DFT results

crystal, space group, case, measured, functional, remark, result
rock-salt chromium nitride, "Fm-3m, cubic", -, "CrN (Fm-3m): linear thermal expansion coefficient 9.4 10⁻⁶/K (film, industrial PVD coating)", DFT (r2SCAN), -, "average linear thermal expansion coefficient at 300 K 5.8 10⁻⁶/K; mean CLTE, 300 K to 1000 K 7.4 10⁻⁶/K; α_L (full QHA, 300 K) 5.9 10⁻⁶/K; mean Gruneisen coefficient γ(300 K) 1.34; rate of pressure rise with temperature at constant volume at 300 K 4.5 MPa/K; relative volume increase due to zero-point motion 0.76 % of volume"
tapiolite-(Mn) (manganese tantalate), -, T = 300 K, -, r²SCAN+U, -, lattice thermal conductivity along the a axis within a single 100 nm grain 5.1 W/m·K; intragrain lattice thermal conductivity along b for a grain size of 100 nm 5.1 W/m·K; lattice thermal conductivity κ_L of an individual 100 nm crystallite along the c axis 3.9 W/m·K
Cu2ZnSiTe2S2, "C2, monoclinic", electron transport, -, HSE06+SOC, -, "max. power factor/τ (Seebeck magnitude ≥ 100 μV/K, T = 300 K) 5.7 ×10¹⁰ W/(m K² s); max. power factor/τ (Seebeck magnitude ≥ 100 μV/K, T = 600 K) 18 ×10¹⁰ W/(m K² s); max. power factor/τ (Seebeck magnitude ≥ 100 μV/K, T = 900 K) 41 ×10¹⁰ W/(m K² s)"
zinc iridium sulfide ZnIr2S4, "Fd-3m, cubic", -, -, r²SCAN+SOC, "The undoped crystal's own electrons and holes change the coefficient by 10 μV/K or more up to 10¹⁸ per cm³ at 900 K, and the second set's often at heavier doping and lower temperature too. Those values hang on the gap, and on giving electrons and holes the same relaxation time. r2SCAN usually makes a gap too narrow. HSE06 gives these bands a gap of 2.13 eV", thermopower of the undoped material at 900 K assuming DOS-proportional scattering -616 uV/K